Simulation summary

At the r2SCAN level, Y5Hf3N8 (R-3m) shows a formation energy from the elements of -1.97 eV atom⁻¹.
According to r2SCAN, TaMo7 (P4/mmm) has a formation energy from the elements of -0.07 eV atom⁻¹.
According to r2SCAN, BaSr3Ti4O12 (P4/mmm) has a formation energy from the elements of -3.44 eV atom⁻¹.
According to r2SCAN, GaAl3N4 (Pmn21) has a formation energy from the elements of -1.39 eV atom⁻¹.
According to r²SCAN+rVV10, LuTa3O9 (P21/m) has a formation energy from the elements of -3.33 eV atom⁻¹.
According to r²SCAN+U, Cu2Al6O5(BO3)4 (Cm) has a formation energy from the elements of -2.80 eV atom⁻¹.
At the HSE06+D3 level, As2S3O12 (P21/c) shows a formation energy from the elements of -1.23 eV atom⁻¹.
At the r²SCAN+U level, pyroxene SrCoGe2O6 shows a formation energy from the elements of -2.15 eV atom⁻¹.
At the r²SCAN+rVV10 level, Th4C3 (R-3m) shows a formation energy from the elements of -0.38 eV atom⁻¹. Experiment gives ThC0.75 (alloy, Fm-3m) a formation enthalpy of -16.6 kcal/mol, or -0.411 eV/atom (298 K, oxygen bomb calorimetry).
According to r²SCAN+rVV10, CsPbPS4 (Pnma) has a formation energy from the elements of -0.86 eV atom⁻¹.
At the HSE06 level, GeMo2O8 (P2/c) shows a formation energy from the elements of -1.72 eV atom⁻¹.
According to r²SCAN+rVV10, Au2S3 (C2) has a formation energy from the elements of 0.16 eV atom⁻¹.
At the r2SCAN level, NiPdSn4 (P4/mmm) shows a formation energy from the elements of -0.23 eV atom⁻¹.
According to HSE06+D3, senarmontite (Sb2O3) has a formation energy from the elements of -1.29 eV atom⁻¹. In the lab, it shows a formation enthalpy of -721 kJ/mol (β, cubic).
According to r²SCAN+U, CrAsO4 (Pnma) has a formation energy from the elements of -1.82 eV atom⁻¹. Experiment gives CrAsO4 (phase not stated) a formation enthalpy of -1062.1 kJ/mol (298.15 K).
At the r2SCAN level, Cd4TeSeS2 (I-42m) shows a formation energy from the elements of -0.71 eV atom⁻¹.